Calculated properties

compound & space group & case & functional & remark & result & measured \\
\hline
Ti2CoZn & P4/mmm & - & PBEsol+DMFT & - & maximum dynamically screened moment of a d shell in the paramagnetic state 0.446 μ_B; instantaneous d-shell moment (maximum over sites) 1.684 μ_B & - \\
Sc4AuSeS2 & P2/m & neutral Se-on-S antisite (site 1 of 2), 32-atom cell, from the pure elements & HSE06 hybrid DFT & doubtful: it includes the strain energy of another functional's geometry & defect formation enthalpy ΔH_f 0.54 eV & - \\
Sc2InGaO6 & R3 & neutral In vacancy defect, 40-atom cell & GGA-PBEsol & - & total spin moment per cell 2.998 μ_B; maximum local spin moment 0.414 μ_B & - \\
SnPtS2Se2 & Cm & - & HSE06+D3 & - & mean interlayer spacing ⟨d⟩ 5.896 Å & - \\
Rh8In & I4/mmm & - & r2SCAN meta-GGA & - & a 8.199 Å; lattice constant c 3.864 Å; D_calc 11.99 g cm⁻³; mean nearest-neighbour distance 2.660 Å; minimum interatomic distance 2.621 Å & - \\
Na5HCl4 & I4/mmm & - & HSE06 hybrid DFT & - & calculated smallest direct gap 5.547 eV & - \\
ordered Sc0.5Al0.5N & P2/m & neutral Sc vacancy defect (site 2 of 3), 32-atom cell & r2SCAN meta-GGA & - & mean radial displacement of the defect's first coordination shell (positive outward) 0.057 Å; maximum host-atom displacement 0.103 Å & - \\
K2CdGeSe4 & I-42m & (100) face, 11.9 Å film & HSE06 hybrid DFT & - & ionization potential (IP) 6.27 eV & - \\
Sr2CaPt7Al2 & R-3m & - & r2SCAN meta-GGA & - & E_form -1.05 eV/atom & - \\
Ru3Ir & P-6m2 & (11-20) face, 8.1 Å film & HSE06 hybrid DFT & - & DOS within ~0.2 eV of E_F 0.933 states/eV per atom & - \\
BaBePH & P3m1 & (11-20) face, 17.9 Å film & PBEsol+D3(BJ) & doubtful: it includes the strain energy of another functional's geometry & surface energy γ 1.07 J m-2 & - \\
CoNi2Ga6 & P-3m1 & (10-10) face, 10.4 Å film & r2SCAN meta-GGA & - & calculated E_gap 0.00 eV & - \\
BaLaTe2 & R3m & - & r²SCAN+SOC & - & DOS within ~0.4 eV of E_F 0.525 states/eV per atom & - \\
L12 TaIr3 & Pm-3m & Ag replacing Ir, 1 in 24 & HSE06 hybrid DFT & - & DOS within ~0.4 eV of E_F 0.266 states/eV per atom & - \\
Mg5Y & P4/mmm & (101) face, 10.0 Å film & r2SCAN meta-GGA & - & mean nearest-neighbour distance 3.099 Å; extent of the slab's atomic coordinates along the surface normal 8.913 Å; minimum interatomic distance 2.995 Å & - \\
CaV2O5 & Pmmn & Sc replacing vanadium, 1 in 8 & HSE06 hybrid DFT & - & total spin moment per cell 0.000 μ_B; maximum local spin moment 0.999 μ_B & - \\
PdFeCl4 & I-4 & neutral Pd vacancy, 24-atom cell & HSE06 hybrid DFT & doubtful: the result may owe much to the strain of another method's geometry & calculated largest energy gap near the Fermi level 0.565 eV; calculated occupied-unoccupied gap 0.520 eV & - \\
ordered Hf0.75Zr0.25Si2 & Cm & - & PET-OMAD-S (machine-learned potential) & - & volume 16.0 Å^3/atom & - \\
IrCoNi2Al4 & I4mm & neutral Al vacancy defect (site 1 of 2), 32-atom cell, from the pure elements & DFT-LDA & doubtful: it includes the strain energy of another functional's geometry & defect formation enthalpy ΔH_f 3.23 eV & - \\
ScZrP2 & P4/mmm & (110) face, 7.9 Å film & HSE12s & doubtful: it includes the strain energy of another functional's geometry & surface energy γ 0.78 J m-2 & - \\
epsilon-Fe2N-type W2C & - & Mg replacing W, 1 in 18 & PET-MAD-S 1.6 (machine-learned potential) & - & ΔE_sub 0.29 eV & - \\
Ti3ZnAl & C2/c & Hg replacing Al, 1 in 6 & DFT-LDA & doubtful: it includes the strain energy of another functional's geometry & ΔE_sub 0.11 eV & - \\
Sr2MgIr4Ge3 & P-4m2 & - & r²SCAN+rVV10+SOC & - & DOS within ~0.4 eV of E_F 0.376 states/eV per atom & - \\
SrCu2GeS4 & P3_221 & neutral S vacancy defect (site 1 of 2), 24-atom cell & HSE06 hybrid DFT & - & calculated largest energy gap near the Fermi level 2.011 eV; calculated occupied-unoccupied gap 2.011 eV & undoped SrCu2GeS4 (trigonal): band gap = 2.8 eV \\
Mg4RhPd2Au & R-3m & neutral Au-on-Rh antisite, 32-atom cell, from the pure elements & r2SCAN meta-GGA & doubtful & defect formation enthalpy ΔH_f -0.28 eV & - \\
MgAg2Cu & I4/mmm & (100) face, 6.0 Å film & r²SCAN+D3(BJ) & - & surface energy γ 1.44 J m-2 & - \\
LaGaSbBi & C222_1 & - & GGA-PBEsol & - & calculated occupied-unoccupied gap 0.000 eV & - \\
TiRu2Al & P4/mmm & (110) face, 4.3 Å film & DFT-LDA & - & E_vac − E_F 4.83 eV & - \\
Mg3Y3Ir2Al & P31m & Ag replacing Ir, 1 in 6 & r2SCAN meta-GGA & - & ΔE_sub 0.90 eV & - \\
Ca6NiSb2 & P-62m & - & MS-PBEl & - & DOS within ~0.2 eV of E_F 0.663 states/eV per atom & - \\
Ca2RhPd & Fm-3m & - & r2SCAN meta-GGA & - & a 6.895 Å & - \\
HfNiGe & P6_3mc & - & PET-OMat-S (machine-learned potential) & - & wavenumber of the lowest-lying optical phonon at the Brillouin zone centre (negative if imaginary) 106.9 1/cm & - \\